First-principles data

Q: What does HISS give for AuSn2Sb (C2/m)?
A: The density of states within about 0.4 eV of the Fermi level is 0.357 states/eV per atom.

Q: What does rVV10 give for Zr3Te2S2Se2 (Cm)?
A: The density of states within about 0.4 eV of the Fermi level is 0.249 states/eV per atom and the highest zone-centre vibration of the computed cell is 286.4 cm⁻¹.

Q: What does HISS give for YAuAgGa (Imm2)?
A: The density of states within about 0.4 eV of the Fermi level is 0.273 states/eV per atom.

Q: What does GGA-PBEsol give for ordered Ta2.5Nb1.5Al0.5Ga0.5Ge (P1)?
A: The density of states within about 0.4 eV of the Fermi level is 0.639 states/eV per atom, the shear modulus (Hill average) is 115.2 GPa, the Young's modulus (Hill average) is 289.7 GPa, the highest zone-centre vibration of the computed cell is 414.8 cm⁻¹, the energy of mixing from Ta8AlGaGe2 and Nb8AlGaGe2 in the P422 structure is -1.617 meV/atom and the Poisson's ratio (Hill average) is 0.257.

Task: estimate the r²SCAN result for InSi (Cmcm).
Answer: density of states within about 0.4 eV of the Fermi level 0.409 states/eV per atom

Task: estimate the GGA-PBEsol result for TiV3Ru4 (Im-3m).
Answer: density of states within about 0.4 eV of the Fermi level 1.396 states/eV per atom, spin polarisation near the Fermi level 7.97 %, shear modulus (Hill average) 100.0 GPa, Young's modulus (Hill average) 266.1 GPa, highest zone-centre vibration of the computed cell 298.9 cm⁻¹ and largest spin moment on one atom 0.172 μB

Task: estimate the GGA-PBEsol result for Ba3Mg4O7 (Immm).
Answer: density of states within about 0.4 eV of the Fermi level 0.088 states/eV per atom

Task: estimate the r2SCAN+rVV10 result for Ba2MgAgAu4Zn4 (C2/m).
Answer: density of states within about 0.4 eV of the Fermi level 0.409 states/eV per atom

Q: What does r²SCAN give for YGe (P21/m)?
A: The density of states within about 0.4 eV of the Fermi level is 0.467 states/eV per atom and the highest zone-centre vibration of the computed cell is 209.0 cm⁻¹.

Q: What does r²SCAN give for WTiZrSnS8 (P-1)?
A: The density of states within about 0.4 eV of the Fermi level is 0.332 states/eV per atom and the highest zone-centre vibration of the computed cell is 361.1 cm⁻¹.

Task: estimate the r2SCAN+D3(BJ) result for Mg6Tl2N (Fm-3m).
Answer: density of states within about 0.4 eV of the Fermi level 0.366 states/eV per atom

Task: estimate the r²SCAN result for Mg3WAs3 (Cmcm).
Answer: density of states within about 0.4 eV of the Fermi level 0.346 states/eV per atom

Task: estimate the LDA (VWN) result for Ti2CuAg3 (P-6m2).
Answer: density of states within about 0.4 eV of the Fermi level 0.785 states/eV per atom

Task: estimate the r²SCAN result for HgSnSeTe (P3m1) (on the lattice of HgZnSeTe).
Answer: density of states within about 0.4 eV of the Fermi level 0.206 states/eV per atom

Task: estimate the r²SCAN result for antiperovskite Sc3InN (Pm-3m).
Answer: density of states within about 0.4 eV of the Fermi level 0.457 states/eV per atom

Q: What does GGA-PBEsol give for Y3LuSb2Te2 (Cm)?
A: The density of states within about 0.4 eV of the Fermi level is 0.398 states/eV per atom, the shear modulus (Hill average) is 36.34 GPa, the Young's modulus (Hill average) is 92.22 GPa, the highest zone-centre vibration of the computed cell is 181.2 cm⁻¹, the energy of mixing from Y2SbTe and Lu2SbTe in the R-3m structure is -0.175 meV/atom and the Poisson's ratio (Hill average) is 0.269.